{"compound": "strontium metasilicate", "space_group": "No. 2", "system": "substitutional Lu impurity at the Sr site (site 3 of 3), 1 in 6", "method": "PBEsol+D3(BJ)", "remark": "doubtful: the moment doesn't fit the electron count, so bands are partly filled on this k-mesh", "total spin moment ms of the cell [μB]": 0.889, "largest single-site spin moment (m_max) [μB]": 0.436}
{"compound": "AlZn8Pt6 (0001)", "space_group": "No. 148", "system": "10.3 Å film", "method": "optPBE-vdW", "calculated energy gap [eV]": 0.00}
{"compound": "Cs4HF3", "space_group": "No. 221", "system": "substitutional O impurity at the F site, 1 in 12", "method": "r2SCAN+D4", "ΔE_sub [eV]": 4.09}
{"compound": "ordered ZnSnAs0.5PSb0.5", "space_group": "No. 1", "method": "r2SCAN", "enthalpy of mixing ΔH_mix from the C2 end members Zn2Sn2As3Sb and Zn2Sn2P3Sb [meV atom⁻¹]": -2.586}
{"compound": "Sr2Ni4GaGe", "space_group": "P21/m", "method": "r2SCAN", "formation enthalpy [eV/atom]": -0.39}
{"compound": "Ga2RuCa (100)", "space_group": "No. 62", "system": "11.0 Å film", "method": "r2SCAN-L", "E_vac − EF [eV]": 4.03}
{"compound": "Ti5Si", "space_group": "No. 65", "method": "PET-OMAD-S (machine-learned potential)", "formation enthalpy [eV/atom]": -0.31}
{"compound": "Al6Ge5", "space_group": "R-3c", "system": "Cr substituting for Al, 1 in 24", "method": "r2SCAN+rVV10", "remark": "doubtful: the moment doesn't fit the electron count, so bands are partly filled on this k-mesh", "total spin moment ms of the cell [μB]": 3.273, "largest single-site spin moment (m_max) [μB]": 3.498}
{"compound": "Zn6TaTi2", "space_group": "No. 191", "method": "PET-MAD-S 1.6 (machine-learned potential)", "mean atomic volume [Å3/atom]": 14.9}
{"compound": "CrMo4Nb", "space_group": "No. 123", "method": "r2SCAN", "mean atomic volume [Å3/atom]": 15.3}
{"compound": "Pd5Yb", "space_group": "No. 191", "method": "LAK", "average DOS within approximately ±0.4 eV of the Fermi level [states/eV per atom]": 0.756}
{"compound": "GaInTe (11-20)", "space_group": "No. 156", "system": "8.3 Å film", "method": "TM", "average DOS within approximately ±0.2 eV of the Fermi level [states/eV per atom]": 0.248}
{"compound": "ZnCuF5", "space_group": "No. 15", "system": "neutral vacant F site (site 3 of 3), 28-atom cell", "method": "r2SCAN", "remark": "not the ground state", "total spin moment ms of the cell [μB]": 7, "largest single-site spin moment (m_max) [μB]": 1.183}
{"compound": "Zn2MnPN4", "space_group": "Fmm2", "system": "Si substituting for P, 1 in 4", "method": "HSE06", "remark": "doubtful", "total spin moment ms of the cell [μB]": 0.000, "largest single-site spin moment (m_max) [μB]": 3.792}
{"compound": "Ga5InAg", "space_group": "No. 123", "system": "substitutional Mg impurity at the Ag site, 1 in 8", "method": "PBEsol", "average DOS within approximately ±0.4 eV of the Fermi level [states/eV per atom]": 0.381}
{"compound": "HfSr2Se4", "space_group": "No. 11", "method": "BEEF-vdW", "remark": "doubtful: it includes the strain energy of another functional's geometry", "formation enthalpy [eV/atom]": -1.69}
{"compound": "ordered GaP0.75As0.25", "space_group": "No. 6", "system": "substitutional Si impurity at the Ga site (site 1 of 4), 1 in 16", "method": "HSE06", "calculated widest band gap in the vicinity of the Fermi level [eV]": 0.891, "calculated HOMO-LUMO energy gap ΔEHL [eV]": 0.000, "observed": "GaP0.75As0.25 (alloy, F-43m): band gap = 2.12 eV (300 K, indirect, single-crystal epitaxial film, optical measurement)"}
{"compound": "PtV2Si2", "space_group": "No. 127", "method": "r2SCAN", "formation enthalpy [eV/atom]": -0.56}
{"compound": "Zn2CuRh3 (010)", "space_group": "No. 65", "system": "12.6 Å film", "method": "HSE06", "E_vac − EF [eV]": 4.89}
{"compound": "BiAlCa2O6 (010)", "space_group": "No. 14", "system": "5.6 Å film", "method": "r2SCAN", "surface energy per unit area [J m-2]": 1.21}
{"compound": "Al5Rh4Ru (110)", "space_group": "No. 123", "system": "4.2 Å film", "method": "HSE12", "average DOS within approximately ±0.2 eV of the Fermi level [states/eV per atom]": 0.330}
{"compound": "Ga10PdSr2 (101)", "space_group": "No. 139", "system": "4.3 Å film", "method": "vdW-DF2", "remark": "doubtful: it includes the strain energy of another functional's geometry", "surface energy per unit area [J m-2]": 0.57}
{"compound": "SnMnSe4", "space_group": "No. 12", "system": "freestanding sheet, 2 layers", "method": "PBEsol+SOC", "magnetization M [μ_B/atom]": 0.48}
{"compound": "Pa3P4", "space_group": "No. 220", "method": "r2SCAN+SOC", "average DOS within approximately ±0.4 eV of the Fermi level [states/eV per atom]": 1.441}